At the r2SCAN level, a (170) slab of orthorhombic SrRuSn2 (space group Cmcm) shows a work function of 3.09 eV.